We ran GAM on Cs2KRbSeS [I212121] and found that its energy of mixing from Cs2KRbS2 and Cs2KRbSe2 in the P-4m2 structure is 2.887 meV/atom.